MgZn3O4 in P3m1, (11-20) surface, 8.1 Å film by PET-MAD-S 1.6 (machine-learned potential) -> E_surf 1.3 J m⁻²
WN2 (tungsten dinitride) in P63/mmc, (11-20)-oriented surface, 5.8 Å film by DFT (PBE) (remark: doubtful: it includes the strain energy of another functional's geometry) -> E_surf 3.4 J m⁻²
α-caesium chloride (110) surface, 23.0 Å film by DFT (PBE) -> E_surf 0.2 J m⁻²
ZrMoP2 (11-20) surface in P-6m2, 8.2 Å film by DFT (PBE) (remark: doubtful: it includes the strain energy of another functional's geometry) -> E_surf 2.1 J m⁻²
ordered Mg0.5Zn0.5Se (10-10) surface in P63mc, 10.8 Å film by DFT-LDA (remark: doubtful: it includes the strain energy of another functional's geometry) -> E_surf 0.6 J m⁻²
CoNi3 (0001) surface in P63/mmc, 4.0 Å film by DFT (PBEsol) -> E_surf 2.3 J m⁻²
rhombohedral elemental bismuth (11-20) surface in R-3m, 13.8 Å film by PET-OMAD-S (machine-learned potential) -> E_surf 0.4 J m⁻² [measured: Bi (phase not stated): mean surface energy 0.55 J/m² (523 K, approximate value)]
MoPt2-type VPt2 in Immm, (001) surface, 4.2 Å film by r2SCAN+rVV10 (remark: doubtful: it includes the strain energy of another functional's geometry) -> E_surf 2.8 J m⁻²
PtAu (11-20) surface in P-6m2, 9.7 Å film by PET-OMAD-S (machine-learned potential) -> E_surf 1.6 J m⁻²
MgBe2As2 (11-20) surface in P-3m1, 3.8 Å film by LAK (remark: doubtful: it includes the strain energy of another functional's geometry) -> E_surf 0.5 J m⁻²
NaAgH2F4 in C2/m, (010) surface, 3.5 Å film by DFT (PBEsol) -> E_surf 0.2 J m⁻²
PtCu2 (100) surface in C2/m, 7.9 Å film by PET-MAD-S 1.6 (machine-learned potential) -> E_surf 2.0 J m⁻²
AgCuAl2 (110) surface in P4mm, 5.9 Å film by DFT (PBEsol) -> E_surf 1.2 J m⁻²
ordered Sn0.5Si2.5C (010) surface in Cm, 7.1 Å film by r2SCAN meta-GGA (remark: doubtful: it includes the strain energy of another functional's geometry) -> E_surf 1.3 J m⁻²
HgZn2Se3 in Imm2, (100) surface, 8.2 Å film by PBE+D3(BJ) (remark: doubtful: it includes the strain energy of another functional's geometry) -> E_surf 0.4 J m⁻²
Sc2VN3 (10-10) surface in P-3m1, 7.9 Å film by DFT-LDA -> E_surf 2.8 J m⁻²